Calculated properties

According to PBEsol, Ti4Pt [R-3m] has a lowest Γ-point phonon frequency excluding acoustic modes (imaginary reported as negative) of 146.9 1/cm.
According to PBEsol, NaO₃ (sodium ozonide) [P2₁] (uniaxial strain ε = -0.5% along [001]) has a lowest Γ-point phonon frequency excluding acoustic modes (imaginary reported as negative) of 68.61 1/cm.
At the r²SCAN level, CsZn₄Bi₃ [P4/mmm] shows a lowest Γ-point phonon frequency excluding acoustic modes (imaginary reported as negative) of -45.81 1/cm.
At the PET-MAD-S 1.6 (machine-learned potential) level, Hf₂LiGa [Fm3̄m] shows a lowest Γ-point phonon frequency excluding acoustic modes (imaginary reported as negative) of 129.7 1/cm.
At the PET-OMat-S (machine-learned potential) level, Al₅PBi₂Sb₂ [R3m] (biaxially strained by -0.8% in the (0001) plane) shows a lowest Γ-point phonon frequency excluding acoustic modes (imaginary reported as negative) of 29.36 1/cm.
At the PBEsol level, Cu₂InSnSb₂ [R3m] shows a lowest Γ-point phonon frequency excluding acoustic modes (imaginary reported as negative) of 57.54 1/cm.
According to LDA, TlBiSe2 [R3m] has a lowest Γ-point phonon frequency excluding acoustic modes (imaginary reported as negative) of 46.44 1/cm.
According to PBEsol, NaMoTl₂F₆ [Fm3̄m] has a lowest Γ-point phonon frequency excluding acoustic modes (imaginary reported as negative) of -36.15 1/cm.